Computed values

1. BaCaPd2 [R-3m, No. 166]: r2SCAN meta-GGA lightness (L*) 73, redness (a*) 1, CIELAB b* 2, CIELAB chroma C* 3
2. Pd4InAl3 [R-3m, No. 166]: r2SCAN meta-GGA lightness (L*) 71, redness (a*) 35, CIELAB b* 11, CIELAB chroma C* 37
3. La6In2Sb [P-62m, No. 189]: r2SCAN meta-GGA ρ × λ (worst axis) 81.8 ×10⁻¹⁶ Ω m², spin polarization P of the electric current 84 %
4. Sr2Ca3Si7 [P-62m, No. 189]: r2SCAN meta-GGA Fermi-level DOS projected onto Sr 4d orbitals (per eV per Sr atom) 0.25, Fermi-level DOS projected onto Ca 3d orbitals (per eV per Ca atom) 0.26, Fermi-level DOS projected onto Si 3p orbitals (per eV per Si atom) 0.15
5. DyZn5Al3 [I4/mmm, No. 139]: r2SCAN meta-GGA spectral extent of optical hyperbolicity 0.00 eV, mean ε2 over 800–2500 nm (interband only, no Drude term) 68
6. Na2HgAuBr6 [P1, No. 1]: r²SCAN+rVV10 shifted to the HSE06 gap calculated energy difference ΔE (absorption onset minus band gap) 0.06 eV, optical absorption edge at 10 μm⁻¹ (direct transitions only) 1.32 eV, coefficient of direct absorption for 589 nm light 0.00 per μm, ideal solar conversion efficiency of a 0.5 micron thick PV cell without phonon-assisted absorption 11.0 %
7. RbAgF4 [I4/mcm, No. 140]: r2SCAN meta-GGA average Rb Bader charge 0.93 e, average Ag Bader charge 1.53 e, average F Bader charge -0.61 e
8. MoNiRhPt [I-4m2]: r2SCAN meta-GGA average Mo Bader charge 1.08 e, average Ni Bader charge 0.03 e, average Rh Bader charge -0.33 e, average Pt Bader charge -0.78 e
9. bismuth copper oxysulfide (BiCuOS) [P4/nmm, No. 129]: r²SCAN + spin-orbit coupling valence-band spin splitting 0.00 meV, VB spin-splitting coefficient α 0.00 eV Å, spin splitting of the conduction band 0.00 meV, coefficient α of the linear-in-k spin splitting in the conduction band 0.00 eV Å
10. TmNiGa [Pnma, No. 62]: r2SCAN meta-GGA imaginary part of the interband dielectric function at 3 eV 12, imaginary part of the interband dielectric function at 5 eV 7.4
11. BaAu4Ga2Al [R-3m, No. 166]: r2SCAN meta-GGA Ba 5p PDOS per atom integrated over occupied states 6.0, occupied Ba 5p band centre relative to EF -13.77 eV, Au 5d PDOS per atom integrated over occupied states 9.6, occupied Au 5d band centre relative to EF -5.14 eV, Ga 4s PDOS per atom integrated over occupied states 1.5, occupied Ga 4s band centre relative to EF -6.08 eV
12. C26H8F2N4S4 [P-1]: r²SCAN+rVV10 bulk modulus divided by modulus of rigidity 1.63, longitudinal sound velocity 4.06 km/s, shear wave velocity 2.36 km/s, average sound speed v_avg 2.62 km/s, θD 344 K, minimum lattice contribution to the thermal conductivity 0.95 W m⁻¹ K⁻¹
13. CsLiSnSe2 [C2/m, No. 12]: r²SCAN+rVV10 occupied Se 4p band center relative to the valence band maximum -1.83 eV
14. YHfNi10 [Pmmm]: r2SCAN meta-GGA Fermi-level DOS projected onto Y 4d orbitals (per eV per Y atom) 0.29, Fermi-level DOS projected onto Hf 5d orbitals (per eV per Hf atom) 0.44, Fermi-level DOS projected onto Ni 3d orbitals (per eV per Ni atom) 0.67
15. K2PtO3 [P63/mcm, No. 193]: r2SCAN meta-GGA electron effective mass for density of states calculations 16 m_0, effective conduction band density of states (300 K) 1.6e+21 cm⁻³, spacing of the two lowest CBs 0.00 eV, effective mass of holes 2.8 m_0, hole density-of-states effective mass 7.6 m_0, Nv at 300 K 5.2e+20 cm⁻³
16. monoclinic lutetia [C2/m, No. 12]: r2SCAN meta-GGA electron effective mass for density of states calculations 1.0 m_0, effective conduction band density of states (300 K) 2.6e+19 cm⁻³, spacing of the two lowest CBs 0.59 eV, effective mass of holes 2.9 m_0, hole density-of-states effective mass 4.8 m_0, Nv at 300 K 2.6e+20 cm⁻³